Compound  System  Theory  Remark  Result
pristine iridium (111) substrate  C atom (bonded to F and 2 C, and to Ir of the surface; one of 2 alike) of intact adsorbed hexafluorobutadiene, coverage = 0.98/nm2  r2SCAN ΔSCF on r2SCAN+rVV10 geometries  its lab check passed, but had no case like this  E_B(C 1s) (E_F = 0, calibrated to one experimental line) 285.29 eV
OH-terminated α-cristobalite SiO₂(101) bearing 4.9 single Si–OH groups per square nanometer  C atom (in a molecule with no bond to the surface; bonded to 3 H and C; one of 6 alike) of intact adsorbed SiH2(NHtBu)2, coverage = 0.61/nm2  PBEsol ΔSCF on r2SCAN+rVV10 geometries  its lab check passed, but had no case like this  carbon 1s ionisation energy referred to the adsorbate-free surface's vacuum level after calibration against a single measured line 290.40 eV
pristine ruthenium (0001) substrate  C atom (in C4CrO4; bonded to O and Cr; one of 2 alike) of reacted Cr(CO)6 (split into C4CrO4 (on Ru) and 2 × CO (on Ru)), coverage = 0.99/nm2  r2SCAN ΔSCF on r2SCAN+rVV10 geometries  its lab check passed, but had no case like this; other products may be lower  E_B(C 1s) (E_F = 0, calibrated to one experimental line) 285.30 eV
gaseous bis(dimethylamino)dimethylsilane (SiMe2(NMe2)2)  C atom (bonded to 3 H and N; one of 4 alike), molecule in vacuo  PBEsol ΔSCF on r2SCAN+rVV10 geometries  -  C 1s BE (vs. E_vac, one-point calibration to experiment) 290.98 eV; ΔE_B(C 1s) relative to C bound to 4 H in CH₄(g) 0.14 eV
(111)-oriented bixbyite In₂O₃ with a bare surface  C atom (in C3H9Si; bonded to 3 H and Si; one of 3 alike) of reacted SiMe3Cl (split into C3H9Si (on O) and Cl (on In)), coverage = 0.56/nm2  r2SCAN ΔSCF on r2SCAN+rVV10 geometries  its lab check passed, but had no case like this; other products may be lower  carbon 1s ionisation energy referred to the adsorbate-free surface's vacuum level after calibration against a single measured line 288.74 eV
clean surface of InGaZnO₄ in the amorphous phase  C atom (bonded to 3 C and Pt) of intact adsorbed Pt(MeCp)Me3, coverage = 0.86/nm2  PBEsol ΔSCF on r2SCAN+rVV10 geometries  its lab check passed, but had no case like this; one small patch, and a learned potential made the glass  carbon 1s ionisation energy referred to the adsorbate-free surface's vacuum level after calibration against a single measured line 291.07 eV
pristine molybdenum (110) substrate  C atom (bonded to 3 H and Si; one of 3 alike) of intact adsorbed SiMe3(NMe2), coverage = 0.89/nm2  PBEsol ΔSCF on r2SCAN+rVV10 geometries  its lab check passed, but had no case like this; at best metastable, as a reacted form is lower  E_B(C 1s) (E_F = 0, calibrated to one experimental line) 284.35 eV
pristine aluminum (111) substrate  C atom (in C2H6N; bonded to 3 H and N; one of 2 alike) of the adsorbed product of the step SiMe3(NMe2) → SiMe3* + NMe2*, coverage = 0.91/nm2  PBEsol ΔSCF on r2SCAN+rVV10 geometries  its lab check passed, but had no case like this; the product may have lower forms  E_B(C 1s) (E_F = 0, calibrated to one experimental line) 285.30 eV
Si(100)-(2×1) with the dangling bond of every dimer atom saturated by one Cl  C atom (in C2H6Al; bonded to 3 H and Al; one of 2 alike) of reacted AlMe3 (split into C2H6AlCl (with Cl from the slab, with no bond to the surface) and CH3 (on Si)), coverage = 0.85/nm2  r2SCAN ΔSCF on r2SCAN+rVV10 geometries  its lab check passed, but had no case like this; other products may be lower  carbon 1s ionisation energy referred to the adsorbate-free surface's vacuum level after calibration against a single measured line 288.84 eV
pristine copper (111) substrate  C atom (in C3H7Cl2Si; bonded to 3 H and C) of reacted Si(nPr)Cl3 (split into C3H7Cl2Si (on Cu) and Cl (on Cu)), coverage = 1.14/nm2  RPBE ΔSCF on r2SCAN+rVV10 geometries  its lab check passed, but had no case like this; other products may be lower; the hole is probably overscreened in this small cell; a charge-transfer final state, so the main line may lie higher  E_B(C 1s) (E_F = 0, calibrated to one experimental line) 284.57 eV
clean RuAl(110) slab  C atom (bonded to 2 H, C and Ga) of intact adsorbed GaEt3, coverage = 1.00/nm2  r2SCAN ΔSCF on r2SCAN+rVV10 geometries  its lab check passed, but had no case like this; partly dissociated, with a bond stretched by over 18%; at best metastable, as a reacted form is lower  E_B(C 1s) (E_F = 0, calibrated to one experimental line) 283.69 eV
OH-terminated β-Ga₂O₃(010) with 5.8 terminal and 5.8 bridging hydroxyls per nm²  C atom (in C9H24HfN3; bonded to 3 H and C; one of 3 alike) of the adsorbed product of the step O-H* + Hf(NEtMe)4 → O-Hf(NEtMe)3* + HNEtMe, coverage = 0.73/nm2  r2SCAN ΔSCF on r2SCAN+rVV10 geometries  its lab check passed, but had no case like this; the product may have lower forms  carbon 1s ionisation energy referred to the adsorbate-free surface's vacuum level after calibration against a single measured line 289.31 eV